Simulation summary

β-Si₃N₄(0001) surface terminated with 6.0 OH nm⁻² and 6.0 NH nm⁻², reaction O-[C3H9Si]* + MoCl5 → O-MoCl4* + [C3H9Si]Cl at a full inhibitor layer of (dimethylamino)trimethylsilane (bound by SiMe3(NMe2) + H* → SiC3H9* + C2H7N; 2.0 per nm²), less one molecule per cell,, in-plane cell area 1.50 nm², pressure of the gas 10 Pa | transition-state theory on rev-vdW-DF2//r²SCAN+rVV10 (remark: not checked against measurements; an unconfirmed saddle; the slab has a lower form; with estimated vibrations) | log10 of the surface reaction rate constant relative to the adsorbed state, k in s⁻¹, T = 400 °C: -9.6